According to r2SCAN+SOC, a neutral Pd vacancy (site 3 of 5) in Pd12Ag3Cu in P4/mmm (32-atom cell) has a density of states N(E) averaged over approximately EF ± 0.4 eV of 0.942 states/eV per atom.
At the HSE level, the (010) surface of orthorhombic GeSiCSn in Pmm2, orthorhombic (13.2 Å film) shows an electron work function of 4.16 eV.